Task: estimate the rev-vdW-DF2 result for Nb_3 on H-terminated Si(100)-(2×1), one H per dimer atom (most stable structure found, including reactions with the surface) (remark: the same calculation in r2SCAN+rVV10 missed its lab check; an atom lies within the surface; it reacts with the surface, and a lower structure may well be missing).
Answer: excess energy per atom relative to the bulk metal 1.49 eV